r2SCAN gives BPd3 (space group #62) an Allen-Dynes logarithmic average frequency ωln calculated with the r2SCAN functional of 17.4 meV and a λ⟨ω²⟩ (r2SCAN) of 200 meV². r2SCAN gives titanium mononitride (TiN) an Allen-Dynes logarithmic average frequency ωln calculated with the r2SCAN functional of 33.6 meV, a defect-free London length λL with the r2SCAN functional of 33 nm, a coherence length ξ of the defect-free superconductor calculated with the r2SCAN functional of 49 nm, a relative spread of the superconducting gap Δk across the Fermi surface in r2SCAN of 36 % and a λ⟨ω²⟩ (r2SCAN) of 1271 meV². r2SCAN predicts that Ga5Ti4Zn (space group #83) has an Allen-Dynes logarithmic average frequency ωln calculated with the r2SCAN functional of 21.1 meV and a λ⟨ω²⟩ (r2SCAN) of 158 meV².